NiCo3Se8 (C2/m) | r²SCAN+rVV10 | layer work function 5.68 eV | layer thickness between outermost nuclei 2.74 Å | layer spacing in the crystal 5.08 Å | shortest contact between layers 3.25 Å
NiCoS4 (C2/m) | r²SCAN+rVV10 | layer work function 6.20 eV | layer net moment 0.36 μB per formula unit | layer thickness between outermost nuclei 2.51 Å | layer spacing in the crystal 4.70 Å | shortest contact between layers 3.09 Å
Cu$_{2}$Te$_{2}$Se$_{5}$ (#12) | r²SCAN+rVV10 | layer work function 5.09 eV | layer thickness between outermost nuclei 6.28 Å | layer spacing in the crystal 8.77 Å | shortest contact between layers 3.43 Å
MnTi$_{2}$Se$_{6}$ (#12) | r²SCAN+rVV10 | layer work function 5.38 eV | layer net moment 3.04 μB per formula unit | layer thickness between outermost nuclei 3.08 Å | layer spacing in the crystal 6.08 Å | shortest contact between layers 3.65 Å
Ta$_{2}$NiTeSe$_{4}$ (#63) | r²SCAN+rVV10 | layer work function 4.93 eV | layer thickness between outermost nuclei 4.05 Å | layer spacing in the crystal 6.62 Å | shortest contact between layers 3.70 Å
PaH2Cl2 (R-3m) | r²SCAN+rVV10 | layer work function 4.69 eV | layer net moment 1 μB per formula unit | layer thickness between outermost nuclei 4.04 Å | layer strain when freed 0.0 % | layer spacing in the crystal 7.00 Å
MnCr$_{2}$Te$_{6}$ (#12) | r²SCAN+rVV10 | layer work function 5.36 eV | layer net moment 8.09 μB per formula unit | layer thickness between outermost nuclei 3.39 Å | layer spacing in the crystal 6.07 Å | shortest contact between layers 3.73 Å
SnVSe4 (C2/m) | r²SCAN+rVV10 | layer work function 5.89 eV | layer net moment 0.27 μB per formula unit | layer thickness between outermost nuclei 3.19 Å | layer spacing in the crystal 5.87 Å | shortest contact between layers 3.44 Å